CuAl2 (I4/mcm), interstitial P, under 1 bar each of PH3 and H2, if no compound forms by r2SCAN+rVV10 on rescaled r2SCAN geometries (remark: not checked against measurements) → log10 of the solubility in P atoms per host atom (100 °C) -11.5, log10 of the solubility in P atoms per host atom (400 °C) -5.9, log10 of the solubility in P atoms per host atom (800 °C) -3.1
Cu (Fm-3m), interstitial P, under 1 bar each of PH3 and H2, if no compound forms by RPBE on rescaled r2SCAN geometries (remark: not checked against measurements) → log10 of the solubility in P atoms per host atom (100 °C) -28.2, log10 of the solubility in P atoms per host atom (400 °C) -14.8, log10 of the solubility in P atoms per host atom (800 °C) -8.5
NiSi (Pnma), interstitial P, P takes a site of Ni and pushes that atom out, under 1 bar of P2, if no compound forms by r2SCAN meta-GGA (remark: not checked against measurements) → log10 of the solubility in P atoms per host atom (100 °C) -29.9, log10 of the solubility in P atoms per host atom (400 °C) -18.8, log10 of the solubility in P atoms per host atom (800 °C) -13.6
Ir (Fm-3m), P trapped at a vacancy, vacancies in equilibrium, under 1 bar of P2, if no compound forms by r2SCAN meta-GGA (remark: not checked against measurements) → log10 of the solubility in P atoms per host atom (100 °C) -7.5, log10 of the solubility in P atoms per host atom (400 °C) -5.5, log10 of the solubility in P atoms per host atom (800 °C) -4.5